Computed values

r²SCAN run on non-crystalline InGaZnO4 formed by cooling at 270 kelvin per picosecond, Zn atom (neighbours O at 1.92, 1.95, 2.07 and 2.13 Å; nearest metal Zn at 2.71 Å), defect-free, melt-quenched sample 3 (remark: not checked against measurements; a learned potential made the glass) finished: initial-state ΔBE(Zn 1s) vs. the Zn mean in the defect-free film = 0.22 eV
r²SCAN run on beta-silicon nitride (P63/m), Y_Si center, charge state -1 finished: radial distance R of the 2 nearest N atoms from Y = 2.10 Å, Y–N bond-stretching stiffness for each of the 2 N atoms closest to Y = 15.0 eV/Å², Y–N distance (3rd to 4th nearest N atoms) = 2.12 Å, Y–N stretching force constant for the 3rd to 4th nearest N atoms = 13.6 eV/Å²
optB88-vdW//r2SCAN+rVV10 run on bare W(110) surface, MoO2Cl2 adsorbed on a full inhibitor layer of butylphosphonic acid (bound by BuPO3H2 → PC4H10O3* + ½ H2; 5.4 per nm²), 1.48 nm² periodic slab model (remark: not checked against measurements; the adsorbed precursor is ionized, so this holds only at about one per cell) finished: E_ads of the molecule (negative = bound) = -1.13 eV
HSE06 on r2SCAN geometries run on c-Ge (Fd-3m) at a substitutional Te doping level of 3.4×10²⁰ cm⁻³ (atomic fraction 0.781%), non-SOC calculation, ordered array of neutral impurities, host at its undoped r2SCAN lattice constants, conduction band edge defined at L (remark: not checked against measurements; one dopant per cell can't show mixed charge states; dopant states pin the Fermi level, so the carrier count is an estimate) finished: free-electron density normalized to the dopant density (n/N_dop) = 1.75
HSE run on AlB2-type YB2 (P6/mmm), r2SCAN structure finished: resistivity–mean free path product for transport along a, constant-λ approximation = 12.2 ×10⁻¹⁶ Ω m², resistivity–mean free path product for transport along c, constant-λ approximation = 15.3 ×10⁻¹⁶ Ω m², ρ·λ (constant-MFP model, with ρ taken as 3/Tr σ) = 13.1 ×10⁻¹⁶ Ω m²
r2SCAN + SOC + Boltzmann transport with a constant mean free path run on GaAuZr (P-6m2), DFT-r2SCAN optimised crystal structure (remark: the same calculation in r2SCAN missed its lab check; the mean Hall coefficient's sign depends on the scattering that is assumed) finished: low-field ordinary Hall constant at 295 K for a field applied along the a direction (positive if hole-like) = -19.8 ×10⁻¹⁰ m³/C, ordinary Hall coefficient R_0 in the low-field limit (T = 295 K, H ∥ c, negative for electrons) = 23.4 ×10⁻¹⁰ m³/C, ordinary R_H at 295 K (low-field limit, directional average, negative if electron-like) = -5.41 ×10⁻¹⁰ m³/C
DD-PBE0 run on one F atom replacing one O atom in amorphous In-Ga-Zn oxide (In:Ga:Zn atomic ratio 1:2:1), O site originally coordinated by Zn (1.99 Å), two In (2.16 and 2.23 Å) and Ga (2.18 Å) (remark: a learned potential made the glass; not checked against measurements; one site in one model; includes a lasting rearrangement of the glass) finished: transition level (+/-) below E_c = -0.05 eV
dielectric-dependent range-separated hybrid r2SCAN run on an adatom of Ti on free-standing monolayer 1T-HfS2 (remark: depends on the cell's size; such values missed their lab check) finished: acceptor level (0/-) above E_v = 2.51 eV, acceptor level (0/-) below E_c = 0.55 eV, ε(0/-1) − E_vac = -4.99 eV
scalar-relativistic PBE0 run on isolated neutral Os–Os diatomic system, lowest electronic state found, head-on collision, vs. center-of-mass energy (remark: not checked against measurements; lacks spin-orbit coupling, which matters here) finished: apsis of the collision at 1 eV = 1.734 Å, apsis of the collision at 3 eV = 1.684 Å, apsis of the collision at 10 eV = 1.577 Å, apsis of the collision at 30 eV = 1.421 Å, apsis of the collision at 100 eV = 1.207 Å
HSE run on O vacancy in a stack of amorphous ZrO2 sandwiched between TiN(001) electrodes, in a-ZrO2, 6.0 Å from the outermost atomic plane of the electrode at interface 1, coordinated by 3 Zr, 8.6×10¹³ cm⁻² (remark: one site in one model; only metastable here; includes a wider rearrangement of the stack; a lone defect's would differ; far spins add noise; not checked against measurements) finished: ΔE_f at the gate-electrode Fermi level, O2 molecules as reference = 4.67 eV, O scavenging energy, site to electrode interstitial (negative if favorable) = 6.24 eV, gettering energy of this site's O at pre-existing N vacancies in the electrode (negative = favorable) = 0.65 eV
GGA-PBEsol run on junction between (0001)-oriented hcp Ti and (111)-oriented fcc Cu, written bottom/top, 3:4 surface unit cells matched, mismatch strain up to 0.3%, each crystal twisted by 30° from the previous one (close-packed rows) (remark: the same calculation in r2SCAN missed its lab check; an idealized interface) finished: work of adhesion between the lower Ti and the upper Cu = 3.66 J m⁻²
a collision-limit estimate on r2SCAN-D4//PBE0-D3(BJ) run on the gas-phase reaction IrCp(C4H6) → Ir(C4H6) + Cp, C4H6: butadiene (remark: not checked against measurements) finished: log10 of the upper limit to the high-pressure-limit rate constant (s⁻¹) at 200 °C = -33.6, log10 of the upper limit to the high-pressure-limit rate constant (s⁻¹) at 300 °C = -24.1, log10 of the upper limit to the high-pressure-limit rate constant (s⁻¹) at 400 °C = -17.4